Simulation summary

HSE06 ΔSCF on r2SCAN geometries run on amorphous InGaZnO4 of low density (5.24 g/cm³), O atom (neighbours Zn at 1.90 Å (which has 4 O), In at 2.08 Å (4 O), In at 2.18 Å (5 O); 2.62 Å from the defect) at interstitial H (charge -1; as H on metal; nearest metals In at 1.9 Å, In at 2.1 Å, Ga at 3.1 Å, Ga at 3.1 Å and Zn at 3.4 Å) (remark: not checked against measurements; a learned potential made the glass; usually not the lowest form at this charge; without the cell's charged background, about 0.2 eV higher per unit of positive charge) finished: ΔEB(O 1s) with respect to the pristine-film O average = -1.09 eV